- As2OS2 (No. 12): HSE06+D3 average volume per atom 19.2 Å3/atom
- RbCl2F (No. 123): PET-MAD-S 1.6 (machine-learned potential) average volume per atom 26.9 Å3/atom